Simulation summary

According to r2SCAN, a (11-20)-oriented NiAs-type manganese monoantimonide surface has a surface energy of 0.9 J/m². According to r2SCAN, a (31-1)-oriented ordered SrSe0.25S0.75 surface (space group C2/m, #12) has a surface energy of 0.4 J/m². According to r2SCAN, a (100)-oriented Na3 Sb1 Te3 surface (space group P213, #198) has a surface energy of 0.2 J/m². According to r2SCAN, a (130)-oriented zirconium digermanide surface (space group Cmcm, #63) has a surface energy of 1.3 J/m². According to r2SCAN, a (100)-oriented Cu1 Sb1 Te1 surface (space group Pbcn, #60) has a surface energy of 0.3 J/m². At the r2SCAN level, a (221)-oriented B2 Nb3 surface (space group P4/mbm, #127) shows a surface energy of 3.2 J/m². At the r²SCAN+rVV10 level, a (101)-oriented C18H10O3NSF5 surface (space group P21, #4) shows a surface energy of 0.1 J/m². According to r2SCAN, a (111)-oriented dipotassium selenate surface (space group Pnma, #62) has a surface energy of 0.3 J/m².